DFT results

When trigonal PtCu3Al6 (P3m1) (biaxially strained by +2.4% in the (0001) plane) is calculated with revTPSS, the N(E) within ~0.2 eV of EF is 0.271 states/eV per atom. When orthorhombic HfCuSn (Pnma) is calculated with SevenNet-0 (machine-learned potential), the ΔEf is -0.27 eV atom⁻¹. When AlBiTe (Pnma) is calculated with LAK, the median energy of optical transitions is 3.645 eV. When orthorhombic CaCd (Pnma) is calculated with DFT (PBEsol), the cell volume per atom is 28.6 Å^3/atom.